Compound & Space group & Functional & Volume per atom [Å^3/atom] \\
\hline
ordered In$_{0.2}$Ga$_{0.2}$Al$_{0.6}$As & Imm2 & HSE06 & 24 \\
MgHfZn$_{4}$ & P6/mmm & PET-OMAD-S (machine-learned potential) & 16 \\